Simulation summary

HSE predicts that PdPt2Bi2 (space group R-3m) (+2% biaxial strain in the (0001) plane, other dimensions held) (remark: without LO-TO splitting) has a highest Γ-point phonon frequency of 153 cm^-1.
r²SCAN gives CuNb (space group P4/mmm) a density of states within about 0.2 eV of the Fermi energy of 0.839 states/eV per atom, an average vF of 5.178 10⁵ m/s, a polarization-averaged intraband plasma energy of 7.453 eV, an in-plane Drude plasma frequency of 8.280 eV, an ωp ∥ c of 5.434 eV and a directionally averaged resistivity–mean free path product of 5.904 10⁻¹⁶ Ω m².
WC gives AlGaMgSeSTe2 (space group P1) (remark: doubtful: it includes the strain energy of another functional's geometry) a formation enthalpy of -0.7 eV/atom.
r²SCAN gives Hf3S2Se2Te2 (space group P3m1) a density of states within about 0.2 eV of the Fermi energy of 0.154 states/eV per atom.
r²SCAN+rVV10 predicts that OsTlOCl4 (space group C2/m) (+2% biaxial strain in the (100) plane) has a longest Os–neighbour distance in the first coordination sphere of 1.878 Å and a strain along the (100) plane normal of -1.926 %.
BEEF-vdW predicts that IrVZr (space group Imma) (remark: doubtful: it includes the strain energy of another functional's geometry) has a formation enthalpy of -0.7 eV/atom.
GGA-PBEsol gives NiRhTi2 (space group P4/mmm) a Debye temperature from elastic constants of 356.1 K.
GGA-PBEsol gives MnVSi2 (space group F-43m) a largest local spin magnetic moment μ_spin of 0.870 μ_B.
LDA gives AlZnCa (space group P-62m) a theoretical band gap of 0.0 eV.
HSE gives CrRbS2 (space group R3m) a total magnetic moment per atom of 0.8 μB per atom.
r²SCAN+rVV10 gives Pb2Mg2SeTe3 (space group P-4m2) an electron band mass of 0.64 m₀.
MACE-MPA-0 (machine-learned potential) gives Mo4Ti2Nb3 (space group P-3m1) a formation enthalpy of -0.1 eV/atom.